Calculated properties

Mn on Zr's site in Pb2ZrTiO6 [R3m] was studied in HSE06 (remark: less sure for a partly filled d or f shell; the carriers may be the host's own; a charge may not be stable; the host's gap is unsure; this method missed its lab check), where its ε(2-/3-) − E_v equals 3.26 eV and its E_c − ε(2-/3-) equals 0.66 eV. Within r²SCAN, an O atom (bonded to 2 Ga and 1 Zn; 3.51 Å from the defect) at an O vacancy with one H 2.8 Å away (charge -1; as H on metal; the missing O was bonded to 2 Ga and 1 Zn; the metals nearest to the vacant site are Ga at 1.5 Å, Zn at 1.9 Å, Ga at 2.1 Å, Zn at 3.3 Å and Ga at 3.4 Å) in amorphous GaZnO_x (Ga/Zn = 1/1) (remark: such values missed their lab check; a learned potential made the glass; metals trap two of the electrons) is found to have a ¹⁷O QCC (C_Q) of 5.09 MHz and a η_Q of 0.76. An O atom (bonded to 1 Si at 1.69 Å and 3 Hf at 2.28 to 2.50 Å; bonded to the added Si; 4.2 Å into the monoclinic HfO2(010) from the electrode's outer plane) at Si on Hf's site (3.6 Å into the monoclinic HfO2(010) from the electrode's outer plane) in a stack of TiN(001)/m-HfO2(010)/TiN(001) (+3.7 O/nm²) was studied in LAK ΔSCF on r²SCAN geometries (remark: atoms' shifts narrowly missed their lab check; one small model of the interface; includes a wider rearrangement of the stack), where its O 1s core-level shift relative to the same atom in the defect-free structure equals 0.88 eV. Within LAK ΔSCF on r²SCAN geometries, a Zn atom (neighbours O at 1.94, 1.98, 2.04 and 2.18 Å; nearest metal In at 3.04 Å; 2.11 Å from the defect) at an O vacancy (charge +2; the missing O was bonded to 2 In, 1 Ga and 1 Zn; nearest metals Ga at 1.6 Å, Zn at 2.1 Å, In at 2.6 Å, In at 2.8 Å and Zn at 3.4 Å) in amorphous indium gallium zinc oxide with an atomic ratio of In:Ga:Zn = 2:1:2 (remark: not checked against measurements; a learned potential made the glass; without the cell's charged background, about 0.2 eV higher per unit of positive charge) is found to have a Zn 2p BE shift vs. mean Zn BE of the defect-free film of 0.40 eV.